Task: estimate the DFT (r2SCAN) result for CoRuSi4 (R-3m, No. 166) (at 5 gigapascals).
Answer: change in volume -2.437 %

Task: estimate the DFT (PBEsol) result for Al4CuIr5 (P4/mmm, No. 123) ((001) biaxial strain, ε∥ = -1.5%, ε⊥ = 0).
Answer: density of states within about 0.2 eV of the Fermi level 0.284 states/eV per atom, energy relative to the unstrained cell 11.52 meV/atom and mean in-plane stress, positive in tension -9.254 GPa